Pt4Ni4Ge3Sn5 in Pm was studied in MACE-MPA-0 (machine-learned potential), where its cell volume per atom equals 18 A^3/atom. monoclinic ordered Hf₀.₂₅Zr₀.₂₅Ti₀.₅O₂ in #12 was studied in GGA-PBEsol, where its cell volume per atom equals 11 A^3/atom.